According to SevenNet-0+D3(BJ) (machine-learned potential), GaAlO3 (R3c) has a volume per atom of 9.2 Å³ per atom.
According to rev-vdW-DF2, Re2SSeTe2 (P3m1) has a volume per atom of 21.8 Å³ per atom.
At the DFT-PBE level, Hf2ZrFe6Ni3 intermetallic (R-3m) shows a volume per atom of 13.5 Å³ per atom.
According to WC, the scandium aluminum nitride ScAlN2 (P4/mmm) (-2% isotropic strain within the (001) plane) has a volume per atom of 9.7 Å³ per atom.